Simulation summary

Mn substituting for Al at the Σ5 (210)[001] symmetric tilt grain boundary in CsCl-type RuAl (0.84 solute atoms per nm²) was studied in r2SCAN (remark: not checked against measurements), where its segregation energy from the same sort of site in bulk RuAl (negative if bound) at the most stable site equals -0.06 eV.